DFT results

With r²SCAN+rVV10, we obtain for initially bare Si0.5Ge0.5(100), with buckled dimers (p(2×2)), after adsorbing 3.3 HF per nm² (cell area 1.23 nm²) (remark: one random arrangement of the alloy; this method missed its lab check on level shifts) a ΔV_vac relative to the unmodified surface, referenced to the bulk-like potential in the slab interior of 0.38 eV.
Calculations on a rearranged OH-bearing amorphous Ta2O5 surface at an adsorbed HF coverage of 3.1 nm⁻² (cell area 1.27 nm²) with HSE06//r²SCAN+rVV10 (remark: one patch of a glass that a learned potential made) yield a ΔV_vac relative to the unmodified surface, referenced to the bulk-like potential in the slab interior of 0.43 eV.
With HSE06//r²SCAN+rVV10, we obtain for hydroxylated bixbyite In2O3(111), with 3.4 bridging OH per nm², after adsorbing 0.6 HF per nm² (1.78 nm² cell) a ΔV_vac relative to the unmodified surface, referenced to the bulk-like potential in the slab interior of 0.40 eV.
With rev-vdW-DF2//r²SCAN+rVV10, we obtain for Si(100)-p(2×2) + 6.8 HBr/nm², adsorbed on the bare buckled-dimer surface (cell area 1.18 nm²) (remark: a rebuilt layer, which a real surface needn't reach; r2SCAN+rVV10 missed its lab check on level shifts) a ΔV_vac relative to the unmodified surface, referenced to the bulk-like potential in the slab interior of 0.40 eV.
With HSE06//r²SCAN+rVV10, we obtain for originally adsorbate-free amorphous HfO2 following an uptake of 0.8 HBr per nm² (cell area 1.20 nm²) (remark: one patch of a glass that a learned potential made) a ΔV_vac relative to the unmodified surface, referenced to the bulk-like potential in the slab interior of 0.14 eV.
With r²SCAN+rVV10, we obtain for a restructured surface of fluorine-containing amorphous Al2O3 following exchange of 3.6 oxygen atoms per nm² for 2 F apiece (cell area 1.11 nm²) (remark: a rebuilt layer, which a real surface needn't reach; one patch of a glass that a learned potential made) a ΔV_vac relative to the unmodified surface, referenced to the bulk-like potential in the slab interior of 0.30 eV.
With RPBE//r²SCAN+rVV10, we obtain for GaN(0001) with 75% of the surface Ga atoms terminated by OH and 25% by H2O, after replacement of 2.9 OH/nm² with F (cell area 1.05 nm²) (remark: the polar slab has an unscreened field; the starting surface has a lower form) a ΔV_vac relative to the unmodified surface, referenced to the bulk-like potential in the slab interior of 0.42 eV.
With HSE06//r²SCAN+rVV10, we obtain for initially bare anatase TiO2(101), after replacing 0.9 O per nm² by S (cell area 1.16 nm²) a ΔV_vac relative to the unmodified surface, referenced to the bulk-like potential in the slab interior of 0.18 eV.
Calculations on formerly bare AlN(10-10) after exchanging 6.5 N per nm² for F at 3 F per N (cell area 0.93 nm²) with rev-vdW-DF2//r²SCAN+rVV10 (remark: a rebuilt layer, which a real surface needn't reach) yield a ΔV_vac relative to the unmodified surface, referenced to the bulk-like potential in the slab interior of 1.85 eV.
With HSE06//r²SCAN+rVV10, we obtain for a rearranged form of bare β-Ga2O3(010), after adsorbing 2.9 H per nm² (1.37 nm² cell) (remark: a rebuilt layer, which a real surface needn't reach) a ΔV_vac relative to the unmodified surface, referenced to the bulk-like potential in the slab interior of -0.90 eV.
With HSE06//r²SCAN+rVV10, we obtain for initially clean monoclinic ZrO2(-111) with 5.3 × 10¹⁴ O atoms per cm² replaced, each by 2 F atoms (cell area 1.33 nm²) a ΔV_vac relative to the unmodified surface, referenced to the bulk-like potential in the slab interior of 1.98 eV.
With RPBE//r²SCAN+rVV10, we obtain for initially bare Ge(100), with buckled dimers (p(2×2)), after adsorbing 6.3 N per nm² (1.28 nm² cell) (remark: a rebuilt layer, which a real surface needn't reach; r2SCAN+rVV10 missed its lab check on level shifts) a ΔV_vac relative to the unmodified surface, referenced to the bulk-like potential in the slab interior of -0.08 eV.
Calculations on initially bare (110)-oriented rutile SnO2 after replacement of 0.8 × 10¹⁴ O atoms/cm² with 2 Cl per atom removed (cell area 1.29 nm²) with r²SCAN+rVV10 (remark: sensitive to the slab's thickness) yield a ΔV_vac relative to the unmodified surface, referenced to the bulk-like potential in the slab interior of 0.18 eV.
Calculations on bixbyite-type Y2O3(111) with 9.3 HCl per nm² adsorbed on the clean surface (cell area 1.94 nm²) with HSE06//r²SCAN+rVV10 (remark: a rebuilt layer, which a real surface needn't reach) yield a ΔV_vac relative to the unmodified surface, referenced to the bulk-like potential in the slab interior of 1.96 eV.
With RPBE//r²SCAN+rVV10, we obtain for Cl-adsorbed GaAs(110) (θ = 1.5 Cl/nm², initially adsorbate-free surface) (cell area 1.35 nm²) (remark: r2SCAN+rVV10 missed its lab check on level shifts) a ΔV_vac relative to the unmodified surface, referenced to the bulk-like potential in the slab interior of 0.43 eV.
Calculations on initially clean w-ZnO(10-10) with 4.5 × 10¹⁴ adsorbed H atoms/cm² (cell area 1.34 nm²) with r²SCAN+rVV10 yield a ΔV_vac relative to the unmodified surface, referenced to the bulk-like potential in the slab interior of -0.73 eV.
With r²SCAN+rVV10, we obtain for a rearranged configuration of a-Si3N4 with surface NH2 and NH after Cl-for-NH2 substitution at 0.9 nm⁻² (cell area 1.16 nm²) (remark: one patch of a glass that a learned potential made) a ΔV_vac relative to the unmodified surface, referenced to the bulk-like potential in the slab interior of 0.17 eV.
With RPBE//r²SCAN+rVV10, we obtain for H-adsorbed InP(110) (θ = 4.1 H/nm², initially adsorbate-free surface) (cell area 1.47 nm²) (remark: r2SCAN+rVV10 missed its lab check on level shifts) a ΔV_vac relative to the unmodified surface, referenced to the bulk-like potential in the slab interior of -0.10 eV.
With RPBE//r²SCAN+rVV10, we obtain for surface-hydroxylated (111)-oriented MgO with 13.1 OH/nm² in bridging positions, modified by adsorption of 6.6 HF/nm² (cell area 0.92 nm²) (remark: a rebuilt layer, which a real surface needn't reach) a ΔV_vac relative to the unmodified surface, referenced to the bulk-like potential in the slab interior of 2.01 eV.